With r2SCAN, we obtain for rutile NiF₂ (biaxially strained by +1.6% in the (001) plane) a magnetization M of 0.00 μ_B/atom.

Calculations on YPbPS (space group P4/mmm) with PBE yield a V/N of 24.7 Å3/atom.

With PET-OMat-S (machine-learned potential), we obtain for a 2D sheet of GeSnS₂Se₂ (lattice fixed to that of ZrSnS₂Se₂) (remark: without LO-TO splitting) a highest-frequency Γ mode without LO–TO splitting of 317 1/cm.

With PBEsol, we obtain for a 2D sheet of Re₂Se₃S (ε_biax = -1.5% in plane) an average distance from each atom to its closest neighbor of 2.417 angstrom, a vertical height h between the lowest and highest atoms of 3.642 angstrom, a shortest bond length from Se to its first coordination sphere of 2.427 angstrom and a distance from Se to its farthest first-shell neighbor of 2.597 angstrom.

Calculations on Cr2F5 (space group C2/c) with HSE06 yield a magnetization M of 1.00 μ_B/atom.

Calculations on Mg₂ZnO₃ (space group P3̄m1) (biaxially strained by +2.4% in the (0001) plane) with HSE06@PBE yield a theoretical band gap Eg of 5.03 eV.

With r2SCAN, we obtain for Sn3Ge4SeTe6 (space group Cm) (-3% biaxial strain in the (001) plane) a cell length a of 7.617 angstrom, a lattice parameter b of 4.151 angstrom, a unit cell dimension c of 25.95 angstrom, a theoretical density of 6.106 g cm⁻³, an average distance from each atom to its closest neighbor of 2.840 angstrom and a shortest bond length from Se to its first coordination sphere of 2.791 angstrom.

With MACE-MPA-0 (machine-learned potential), we obtain for Ba₆GaN₅ (space group P6₃/mcm) a V/N of 25.4 Å3/atom.